{"formula": "K5RbS6", "sg": "Amm2", "xc": "DFT (PBE)", "remark": "without LO-TO splitting", "top zone-centre optical mode [cm^-1]": 460}
{"formula": "Sn2GeSiO8", "sg": "I-4", "xc": "AM05", "volume per atom [Å3/atom]": 10.1}
{"formula": "NaGe5", "sg": "P-421m", "xc": "PET-OMat-S (machine-learned potential)", "shear modulus (VRH average) [GPa]": 27.66, "Hill-averaged Young's modulus [GPa]": 69.17, "elastic tensor component C11 [GPa]": 84.92, "elastic tensor component C12 [GPa]": 39.96, "elastic tensor component C13 [GPa]": 21.99, "elastic tensor component C33 [GPa]": 80.56}
{"formula": "Co15Al4", "sg": "P4/mmm", "xc": "MEAM (force field)", "volume per atom [Å3/atom]": 12.0}
{"formula": "MnTi2ZrO6", "sg": "R3", "xc": "PET-OMat-S (machine-learned potential)", "shear modulus (VRH average) [GPa]": 59.07, "Hill-averaged Young's modulus [GPa]": 159.0, "elastic tensor component C11 [GPa]": 268.4, "elastic tensor component C12 [GPa]": 149.1, "elastic tensor component C13 [GPa]": 124.8, "elastic tensor component C33 [GPa]": 224.2}
{"formula": "W3MoTeSe7", "sg": "Pm", "case": "+3% equibiaxial strain in (001)", "xc": "PBE+D3(BJ)", "strain energy E_s [meV/atom]": 21.76, "average in-plane normal stress (+ tensile, − compressive) [GPa]": 4.991}
{"formula": "SnSi7", "sg": "Pmm2", "case": "on the lattice of GeSi7", "xc": "r2SCAN meta-GGA", "calculated minimum direct band gap [eV]": 0.436}
{"formula": "AlNbAs2Br2", "case": "2D form", "xc": "DFT-LDA", "remark": "doubtful", "E_vac − E_CBM [eV]": 5.11}
{"formula": "Sr2HfNbO6", "sg": "P4/mmm", "xc": "DFT-LDA", "volume per atom [Å3/atom]": 13.1}
{"formula": "AlB2-type YSi2", "xc": "DFT (PBEsol)", "formation energy per atom [eV per atom]": -0.62}
{"formula": "NiZn", "sg": "P4/mmm", "case": "using the PdZn cell parameters", "xc": "PET-OMat-S (machine-learned potential)", "shear modulus (VRH average) [GPa]": 28.31, "Hill-averaged Young's modulus [GPa]": 70.48, "elastic tensor component C11 [GPa]": 77.22, "elastic tensor component C12 [GPa]": 18.30, "elastic tensor component C13 [GPa]": 41.36, "elastic tensor component C33 [GPa]": 57.90}
{"formula": "CrZn2Te3", "sg": "Imm2", "case": "at a pressure of 6 GPa", "xc": "r2SCAN meta-GGA", "net spin moment [μB/atom]": 0.67}
{"formula": "TiNb2N3", "sg": "P4/mmm", "case": "using the HfNb2N3 cell parameters", "xc": "DFT (PBEsol)", "calculated bandgap [eV]": 0.00}
{"formula": "alpha-quartz SiO2", "case": "uniaxial strain ∥ [0001]: +2.25%", "xc": "DFT (PBEsol)", "avg. transverse strain ε_T [%]": -0.068}
{"formula": "SnPb3O4", "sg": "I4mm", "case": "+2.4% biaxial strain in the (001) plane", "xc": "SCAN", "average electron effective mass [mₑ]": 0.30}
{"formula": "SnSi3", "sg": "Pmma", "case": "+4.5% uniaxial strain along [010], other dimensions held", "xc": "SevenNet-0 (machine-learned potential)", "strain energy E_s [meV/atom]": 14.70, "stress along the uniaxial loading direction (positive for tension) [GPa]": 4.337}
{"formula": "BiYAl2O6", "sg": "I-42m", "case": "at 4 GPa", "xc": "LAK", "average electron effective mass [mₑ]": 0.32}
{"formula": "K2AgCoF6", "sg": "Fm-3m", "xc": "DFT-LDA", "net spin moment [μB/atom]": 0.31}
{"formula": "rocksalt ZrN", "sg": "Fm-3m", "case": "uniaxial strain ∥ [001]: -1.6%", "xc": "DFT (PBE)", "mass density [g/cm3]": 7.283, "average nearest-neighbor distance [Å]": 2.260, "shortest N–neighbor distance in the first coordination shell [Å]": 2.260, "maximum first-shell N–neighbour separation r_max [Å]": 2.304, "avg. transverse strain ε_T [%]": 0.299, "observed": "unstrained ZrN (Fm-3m): density = 7.35 g/cm³ (theoretical full density)"}
{"formula": "Cd3HgSe4", "sg": "Cm", "xc": "DFT (PBEsol)", "mean distance between the selenium site and the 4 closest atoms [Å]": 2.639}
{"formula": "Ge4SSe3", "sg": "Pmm2", "xc": "r2SCAN meta-GGA", "remark": "doubtful: it includes the strain energy of another functional's geometry", "formation energy per atom [eV per atom]": -0.14}
{"formula": "GdBS3", "sg": "Pna21", "xc": "PBE+U", "calculated gap between occupied and unoccupied bands at the sampled k-points (may overestimate the band gap, reported as 0 below 0.1 eV) [eV]": 2.35}
{"formula": "TiSi2NbC4", "sg": "P3m1", "case": "(0001)-plane biaxial strain: -2.4%, cell clamped out of plane", "xc": "RPBE", "density of states within about 0.2 eV of the Fermi energy [states/eV per atom]": 0.312}
{"formula": "MgCd2Se3", "sg": "Cmc21", "xc": "DFT (PBEsol)", "softest optical mode frequency at q = 0 (negative if unstable) [cm^-1]": 31.29}